Computed values

Crystal  Symmetry  Method  Theoretical bandgap [eV]
K6O  P63/m  DFT (r2SCAN)  0.0